## La2TiMnS6 [Fm-3m]
PBEsol results
electronic DOS in a window of about ±0.2 eV centered on the Fermi energy: 0.429 states/eV per atom
largest local spin magnetic moment μ_spin: 2.690 μB